First-principles data

crystal  space group  case  functional  remark  result
AlSc  Pm-3m  Hf atom occupying a Sc lattice site (HfSc), rich limits from the elemental reference phases or the onset of spontaneous vacancy formation, neglecting secondary compound phases  RPBE on r2SCAN geometries  not checked against measurements  solution energy (Sc-rich, Hf from bulk Hf) 0.47 eV; solution energy (Al-rich, Hf from bulk Hf) -0.40 eV
nickel monoaluminide  Pm-3m  Os atom occupying an Al lattice site (OsAl)  optB86b-vdW on r2SCAN geometries  not checked against measurements  solution energy (against bulk Os and bulk Al) 2.53 eV
tantalum metal  Im-3m  Sb at a substitutional site (SbTa)  r²SCAN  not checked against measurements  solution energy (against bulk Sb) -0.47 eV
copper dialuminide  I4/mcm  Bi atom occupying a Cu lattice site (BiCu)  r²SCAN  not checked against measurements  solution energy (against bulk Bi and bulk Cu) 3.70 eV
WSi2  I4/mmm  K on W's site, rich limits set by the pure elements or spontaneous vacancies, ignoring other compounds  r²SCAN  not checked against measurements; may not be converged with the cell's size  solution energy (W-rich, K from bulk K) 8.39 eV; solution energy (Si-rich, K from bulk K) 7.45 eV
purple gold  Fm-3m  one S atom captured by the Al monovacancy, S coordinated by 4 Au and 6 Al, vacancy formation energy included, S from H2S releasing H2, removed Al referenced to elemental Al  RPBE on rescaled r2SCAN geometries  not checked against measurements  solution energy (without zero-point energy) 2.02 eV; solution energy (with zero-point energy from r2SCAN) 1.92 eV
Pd atom dissolved interstitially in amorphous WSi2  -  initial guess: largest voids, structure relaxed, mean across sites  RPBE on r2SCAN geometries  not checked against measurements; a learned potential made the glass  solution energy (against bulk Pd) -0.99 eV
titanium  P63/mmc  Cd at a substitutional site (CdTi)  r²SCAN  not checked against measurements  solution energy (against bulk Cd) 0.16 eV